First-principles data

At the r2SCAN+SOC level, In5As2Sb3 [No. 8] (remark: doubtful: it includes the strain energy of another functional's geometry) shows a formation energy of -0.29 eV/atom.
At the hybrid DFT (HSE06) level, the (100) surface of Ga6PAs5 [C2] (11.9 Å film) shows an ionization potential of 5.40 eV.
At the r2SCAN+D3(BJ) level, Nb2W2S7Se [No. 1] shows a lattice constant a of 3.270 Å, a b-axis lattice constant of 5.674 Å and a unit-cell edge length c of 12.73 Å.
According to r2SCAN+rVV10, Br substituting for S in Sc3CrS6 [R-3] (16.7% Br) has a calculated largest gap near EF of 0.483 eV and a calculated ε(lowest unoccupied) − ε(highest occupied) of 0.302 eV.
At the mBEEF level, MgYPt2(110) surface [No. 225] (4.7-Å-thick slab) shows a near-Fermi-level density of states (DOS, window half-width ≈ 0.2 eV) of 0.424 states/eV per atom.
According to r2SCAN+D3(BJ), the (11-20) surface of ScPo [P63/mmc] (8.0 Å film) (remark: doubtful: the gap is so narrow that the bands may be crossed or inverted) has a calculated band gap of 0.06 eV.
According to r2SCANh, MgSc6SnN8 [No. 111] has a calculated largest gap near EF of 2.937 eV and a calculated ε(lowest unoccupied) − ε(highest occupied) of 2.937 eV.
According to rVV10, a neutral vacancy on the tellurium sublattice (site 4 of 7) in ScGeSb3Te7 [No. 156] (supercell of 36 atoms) has a calculated largest gap near EF of 0.401 eV and a calculated ε(lowest unoccupied) − ε(highest occupied) of 0.401 eV.